DFT results

compound & symmetry & method & B0 [GPa] & measured \\
\hline
Sc₃Hf₂TiC₄ & P3̄m1 & DFT-r2SCAN & 132 & - \\
BaBiO₃ & P1̄ & DFT-PBEsol & 58 & BaBiO3 (C2/m): bulk modulus = 157 GPa (high-pressure X-ray diffraction) \\
Li₂ZnSnS₄ & Pc & DFT-r2SCAN & 42 & - \\
LiLa3Mg2Ag3As6 & P31m & DFT-PBEsol & 69 & - \\
K₂Sc₆S₉ & P3̄1m & DFT-r2SCAN & 41 & - \\
Li₂O & Pnma & DFT-r2SCAN & 81 & bulk modulus = 188 GPa (anti-cottunite) \\
Pd5Tl3 & Cmcm & DFT-r2SCAN & 117 & - \\
ScRu₃Al₂ & Cmmm & DFT-r2SCAN & 183 & - \\
Hf₂Zr₆C₇ & P4₃32 & DFT-r2SCAN & 204 & - \\
Na₂CaSi₃B₃ & P6₃/mcm & DFT-r2SCAN & 83 & - \\
VGaGe & Fdd2 & DFT-r2SCAN & 108 & - \\
CoNi₂ & P3̄m1 & DFT-r2SCAN & 219 & - \\
LiSr₆La₂V₃O₁₆ & Cm & r2SCAN+U & 123 & - \\
Tl₃VO₄ & Imm2 & DFT-r2SCAN & 27 & - \\
SnMo₆Se₈ Chevrel phase & - & DFT-r2SCAN & 63 & - \\
Sr₂₃MoSi₇PO₈ & Pm & r2SCAN+rVV10 & 53 & - \\
Hf₁₂Al₄C₉ & P3̄1m & DFT-r2SCAN & 171 & - \\
BaCu₂Au₃ & P6/mmm & DFT-r2SCAN & 90 & - \\
Tl₂Ba₃O₆ & I4/mmm & DFT-r2SCAN & 86 & - \\
Cu₂WO₄ & Cmc2₁ & DFT-r2SCAN & 95 & - \\
Zr₂Ge₃ & Pmmn & DFT-r2SCAN & 122 & - \\
Al₄Nb₃O₁₄ & P1̄ & DFT-r2SCAN & 211 & - \\
InSbSe & Pm & r2SCAN+rVV10 & 22 & - \\
Nb₅S₂ & I4/mmm & r2SCAN+rVV10 & 111 & - \\
K₃NaFe₂O₈ & C2/c & DFT-r2SCAN & 35 & - \\
Ti3W & P21/m & DFT-r2SCAN & 137 & - \\
RbTa₃Mo₆Si₁₈N₃₆ & P6̄m2 & DFT-r2SCAN & 76 & - \\
Cr2GeC MAX phase & P63/mmc & DFT-r2SCAN & 95 & bulk modulus = 182 GPa (MAX phase) \\
Cd2Al2O5 & Cc & DFT-r2SCAN & 162 & - \\
chalcopyrite AgInSe2 & I-42d & r2SCAN+rVV10 & 54 & bulk modulus = 42 GPa (chalcopyrite) \\
InGeTe & R-3m & r2SCAN+rVV10 & 29 & - \\
Sr₃Lu₂Si₃O₁₂ & Ia3̄d & r2SCAN+rVV10 & 134 & - \\